First-principles data

An O atom (bonded to 1 In, 1 Ga and 1 Zn; 2.77 Å from the defect) at interstitial H (charge -1; as H on metal; nearest metals In at 1.8 Å, Zn at 2.0 Å, Ga at 2.9 Å, Ga at 3.0 Å and Ga at 3.2 Å) in InGaZnO4 in the amorphous phase was studied in r2SCAN (remark: not checked against measurements; a learned potential made the glass; usually not the lowest form at this charge; includes a lasting rearrangement of the glass; without the cell's charged background, about 0.2 eV higher per unit of positive charge; with the core hole its sign may differ), where its initial-state O 1s core-level binding energy shift relative to the O average in the defect-free film equals 0.04 eV and its initial-state O 1s core-level shift (CLS) from the same atom's binding energy in the pristine structure equals -0.18 eV.